## As2O3 (P321)
HSE06+D3 results
net spin moment: 0.00 μ_B/atom

## HfFe₂ (I4/mmm)
r²SCAN results
net spin moment: 0.00 μ_B/atom
measured: HfFe2 (MgCu2 type, Fd-3m): saturation moment per atom = 0.973 μB

## MoMn₃As₃ (C2/m)
r²SCAN+rVV10 results
net spin moment: 1.03 μ_B/atom

## Li₂CrNb₂S₆ (P3̄m1)
r²SCAN+rVV10 results
net spin moment: 0.00 μ_B/atom

## Be₃PN (R3c)
r²SCAN results
net spin moment: 0.00 μ_B/atom

## NaSrGeNbO₆ (R3)
r²SCAN results
net spin moment: 0.00 μ_B/atom

## Tb₂Mo₃Si₄ (P2₁/c)
r²SCAN results
remark: 4f moments left out
net spin moment: 0.00 μ_B/atom

## CaY2Po4 (Cmcm)
r²SCAN+rVV10 results
net spin moment: 0.00 μ_B/atom

## Li₄Ni₃Pd₃Nb₂O₁₆ (P1)
r²SCAN+U results
net spin moment: 0.00 μ_B/atom

## EuPtTiTe₅ (Pm)
r²SCAN results
remark: the magnetic order is undecided
net spin moment: 0.88 μ_B/atom

## Ta₅BN₂ (R3̄m)
r²SCAN results
net spin moment: 0.00 μ_B/atom

## FeSi2 (P4/mmm)
OFR2 results
net spin moment: 0.00 μ_B/atom

## SnVO₃F (C2/m)
r²SCAN+rVV10 results
net spin moment: 0.00 μ_B/atom

## Sn₃S₅ (P2₁/m)
r²SCAN+rVV10 results
net spin moment: 0.00 μ_B/atom

## Cs2OsBr6 (I4/mmm)
r²SCAN+rVV10 results
net spin moment: 0.00 μ_B/atom

## IrTaNbO₇ (P1)
r²SCAN+rVV10 results
net spin moment: 0.00 μ_B/atom

## Mn₃PtH (P4̄m2)
r²SCAN results
net spin moment: 0.00 μ_B/atom

## La₃SbO₃ (C2/m)
r²SCANh results
net spin moment: 0.00 μ_B/atom

## Fe₂Ni₂PdAs₄ (C2/m)
r²SCAN+rVV10 results
net spin moment: 0.00 μ_B/atom

## ZnTa₂O₅ (P2₁/c)
r²SCAN results
net spin moment: 0.00 μ_B/atom

## MnMoN₂ (R3m)
r²SCAN results
net spin moment: 0.00 μ_B/atom

## ZrNiCu₂ (Pmmn)
r²SCAN results
net spin moment: 0.00 μ_B/atom

## ScZr₃N₅ (Cm)
r²SCAN results
net spin moment: 0.00 μ_B/atom

## Ni₇B (C2/m)
r²SCAN results
remark: the magnetic order is undecided
net spin moment: 0.38 μ_B/atom

## MgMnFeS₃ (P1)
r²SCAN+rVV10 results
remark: the magnetic order is undecided
net spin moment: 0.11 μ_B/atom

## Rb₂PdCr₂Te₂Se₂ (Fmm2)
r²SCAN+rVV10 results
net spin moment: 0.00 μ_B/atom

## AgTaS₃ (Cmcm)
r²SCAN+rVV10 results
net spin moment: 0.00 μ_B/atom

## ScTiMn₃Fe (C2/m)
r²SCAN results
net spin moment: 0.60 μ_B/atom

## BaIrO4 (Pm)
r²SCAN results
net spin moment: 0.00 μ_B/atom

## PbBi₂MgO₈ (P2)
r²SCAN results
net spin moment: 0.00 μ_B/atom

## h-BN (P63/mmc)
r²SCAN+rVV10 results
net spin moment: 0.00 μ_B/atom

## PrB2O4Cl (P21)
r²SCAN+rVV10 results
remark: 4f moments left out
net spin moment: 0.00 μ_B/atom